In the lab, Cu2ZnGeS4 (I-42m) shows a = 5.342, c = 10.513 Å (stannite, 300 K) and a density of 4.354 g/cm³ (stannite, 300 K, X-ray). According to DFT-HSE06, stannite Cu2ZnGeS4 in I-42m has a lattice constant a of 5.302 Å, a lattice constant c of 10.73 Å, a density of 4.331 g/cm³, a mean distance to the nearest neighbour of 2.272 Å, a shortest distance from Cu to its first shell of neighbours of 2.309 Å and a longest distance from Cu to its first shell of neighbours of 2.309 Å.
According to DFT-r2SCAN, MnRh₅Cu₂ in I4/mmm has a lattice constant a of 3.799 Å, a lattice constant c of 14.66 Å, a density of 10.93 g/cm³, a mean distance to the nearest neighbour of 2.627 Å, a shortest distance from Rh to its first shell of neighbours of 2.617 Å and a longest distance from Rh to its first shell of neighbours of 2.686 Å.
According to DFT-r2SCAN, NbCo₆Ti₅ in Cmmm (at 4 gigapascals) has a lattice constant a of 4.209 Å, a lattice constant b of 12.64 Å, a lattice constant c of 5.974 Å, a density of 7.168 g/cm³, a mean distance to the nearest neighbour of 2.558 Å and a shortest distance from Co to its first shell of neighbours of 2.546 Å.
At the DFT-PBEsol level, Nb₄Mn₃Fe in Pmmm (+0.8% (010) biaxial strain) shows a lattice constant a of 3.056 Å, a lattice constant b of 4.241 Å, a lattice constant c of 8.601 Å, a density of 8.823 g/cm³, a mean distance to the nearest neighbour of 2.614 Å and a shortest distance from Mn to its first shell of neighbours of 2.614 Å.
At the HSE06+D3 level, C₅H₅ClIN in P2₁/m shows a lattice constant a of 6.907 Å, a lattice constant b of 6.592 Å, a lattice constant c of 8.486 Å, a density of 2.128 g/cm³, a mean distance to the nearest neighbour of 1.243 Å and a β of the conventional cell of 102.8 °.
At the r²SCAN+D3(BJ) level, Mo₂Re₂S₅TeSe₂ in Pm (+0.5% axial strain in the [100] direction) shows a lattice constant a of 5.615 Å, a lattice constant b of 3.214 Å, a lattice constant c of 12.87 Å, a density of 7.226 g/cm³, a mean distance to the nearest neighbour of 2.424 Å and a shortest distance from Mo to its first shell of neighbours of 2.384 Å.
At the DFT-r2SCAN level, RbYCl₂Br₂ in R3m shows a lattice constant a of 5.096 Å, a lattice constant c of 25.75 Å, a density of 3.486 g/cm³ and a mean distance to the nearest neighbour of 2.884 Å.
At the HSE06+D3 level, LaClAt₂ in R3m shows a lattice constant a of 4.869 Å, a lattice constant c of 23.41 Å, a density of 6.162 g/cm³, a mean distance to the nearest neighbour of 3.184 Å, a shortest distance from Cl to its first shell of neighbours of 2.811 Å and a longest distance from Cl to its first shell of neighbours of 2.811 Å.